DFT results

- CrGeTe2 (Pnnm), (100)-oriented surface, 6.8 Å slab: LDA largest local spin magnetic moment μ_spin 3.713 μ_B
- β-gallia (C2/m), (100)-oriented surface, 18.2 Å slab: PET-OMAD-S (machine-learned potential) surface energy per unit area 0.55 J m-2
- Na2CdPb (F-43m): PBEsol (remark: doubtful: it includes the strain energy of another functional's geometry) ΔE_f -0.15 eV atom⁻¹
- InGaAsBi (R3m), (11-20)-oriented surface, 8.8 Å slab: r²SCAN computed band gap 0.83 eV
- ZrHfSi2O8 (I-4), substitutional In on the Si site (In_Si) (site 1 of 2), 1-in-4 replacement: PBEsol (remark: doubtful: it includes the strain energy of another functional's geometry) substitution energy 6.39 eV
- α-thorium disilicide: PBEsol average DOS within approximately ±0.4 eV of the Fermi level 0.689 states/eV per atom
- FeGa3 (P42/mnm), (001) surface, 9.7 Å film: SCAN (remark: doubtful) work function Φ 4.45 eV
- VOBr (vanadium(III) oxide bromide), substitutional Cl on the O site (Cl_O) in a sheet, dopant: Cl, 12.5%: PBE average DOS within approximately ±0.4 eV of the Fermi level 0.715 states/eV per atom, spin polarization P close to the Fermi level 99.99 %, net spin magnetization integrated over the cell 17 μ_B, largest local spin magnetic moment μ_spin 2.187 μ_B
- niobium tungsten molybdenum selenide NbW2MoSe8 (Pmm2), neutral vacant Se site (Va_Se) (next to 2 Nb and 1 W), 24-atom supercell, referenced to the pure elements: PET-OMat-S (machine-learned potential) (remark: doubtful: it includes the strain energy of another functional's geometry) defect formation energy 2.61 eV
- WAl5 (P6322), (10-10) surface, 12.6 Å film: revPBE average DOS within approximately ±0.2 eV of the Fermi level 0.332 states/eV per atom
- HfTiN (Pmn21), neutral Ti-on-Hf antisite, 24-atom cell: PBE average outward movement of the atoms coordinating the defect site -0.052 Å, largest displacement of a host atom 0.066 Å
- MnP-type PdSi (Pnma), (001) surface, 6.1 Å film: PBEsol work function Φ 4.58 eV
- Ga6P5N (Cm), substitutional Cd on the Ga site (Cd_Ga) (site 2 of 4), 1-in-18 replacement: PBEsol substitution energy 0.94 eV
- orthorhombic lanthanum scandium oxide: SevenNet-0 (machine-learned potential) ΔE_f -3.58 eV atom⁻¹
- TiZrMoHfO8 (P2): PBEsol crystallographic density D_x 5.777 g cm⁻³, avg. NN distance r_NN 1.986 Å, lattice constant a 5.556 Å, b-axis length 5.560 Å, lattice parameter c 5.752 Å, β angle of the conventional unit cell 118.8 degrees
- Pb2CGe (R3m), (11-20)-oriented surface, 4.0 Å slab: r2SCAN+SOC computed lowest direct band-gap energy E_dir 0.535 eV
- Ge4STe2Se (Pm): rVV10 (remark: doubtful) harmonic mean of the directional hole effective masses 0.627 m_0
- ordered Si0.5Ge0.5 (Amm2), substitutional B on the Si site (B_Si) (next to 4 Ge), biaxial ε_∥ = -1.2% in (100) ({110} in cubic indices), 1/16 substitution: PBE lattice constant a 3.941 Å, b-axis length 7.839 Å, lattice parameter c 11.08 Å, average nearest-neighbor distance at the 4-coordinate dopant site 2.142 Å, ΔV/V (per-atom volumes) -1.417 %
- calcium cadmium zinc oxide CaCdZn2O4 (Amm2): PBE m_e* 0.22 m_0
- Sb2SeTe2 (Cm), substitutional Si on the Sb site (Si_Sb) (site 2 of 4), dopant: Si, 25%: LDA computed energy of the lowest unoccupied state relative to the highest occupied state 0.000 eV
- GaAl5P2As3Sb (Cm): r²SCAN crystallographic density D_x 3.686 g cm⁻³, avg. NN distance r_NN 2.426 Å, lattice constant a 14.92 Å, b-axis length 4.011 Å, lattice parameter c 9.601 Å, β angle of the conventional unit cell 105.9 degrees
- ordered In0.5Al0.5As (P1), neutral vacant In site (Va_In) (site 2 of 3), cell size N_atoms = 24: r²SCAN (remark: doubtful) net spin magnetization integrated over the cell 0.497 μ_B, largest local spin magnetic moment μ_spin 0.130 μ_B
- ZrMo2O8 (zirconium(IV) molybdate) (P-3m1), 2D slab, 1L nanosheet: MACE-MPA-0+D3(BJ) (machine-learned potential) cleavage energy E_cl 0.47 J m-2
- barium copper indium hydride BaCuInH6 (F-43m): PBEsol lattice constant a 7.677 Å, crystallographic density D_x 4.723 g cm⁻³, avg. NN distance r_NN 1.907 Å, min. internuclear distance 1.767 Å
- intermetallic Cu3Pt (Pm-3m), (111)-oriented surface, 6.5 Å slab: LDA (remark: doubtful) average DOS within approximately ±0.2 eV of the Fermi level 0.302 states/eV per atom
- Si3Ge2Sn (P3m1), substitutional B on the Si site (B_Si) (next to 3 Si and 1 Sn), 1-in-12 replacement: PBE lattice constant a 3.977 Å, lattice parameter c 10.03 Å, average nearest-neighbor distance at the 4-coordinate dopant site 2.207 Å, ΔV/V (per-atom volumes) -4.176 %
- 2H-tungsten disulphide, neutral vacant W site (Va_W), 24-atom host supercell, W-rich regime: MACE-MPA-0 (machine-learned potential) (remark: doubtful: it includes the strain energy of another functional's geometry) defect formation energy 4.62 eV
- TiNbO4 (Cmmm): PBEsol (remark: doubtful: it includes the strain energy of another functional's geometry) ΔE_f -2.87 eV atom⁻¹
- Sb3GaSe4Te2 (Cm), 2D slab, 2-layer-thick film: rev-vdW-DF2 (remark: doubtful) work function Φ 4.97 eV
- ordered Zr0.5Ti0.5Si (Pmc21): PBEsol average DOS within approximately ±0.2 eV of the Fermi level 0.312 states/eV per atom
- 2H-molybdenum(IV) sulfide, substitutional Sc on the Mo site (Sc_Mo), 1-in-8 replacement: PBE+D3(BJ) lattice constant a 3.199 Å, lattice parameter c 11.93 Å, average nearest-neighbor distance at the 6-coordinate dopant site 2.479 Å, ΔV/V (per-atom volumes) 2.091 %
- fluorite-type Ga2Au, (111)-oriented surface, 3.6 Å slab: PBE surface energy per unit area 0.52 J m-2